formula & space group & case & functional & remark & highest phonon wavenumber at q = 0 (without LO–TO splitting) [cm-1] \\
\hline
cubic HfFeIrZn & F-43m, #216 & - & LDA & without LO-TO splitting & 203 \\
rhombohedral Ti2Se3 & R-3c, #167 & (0001) plane strained biaxially by -0.5% & r2SCAN & without LO-TO splitting & 313 \\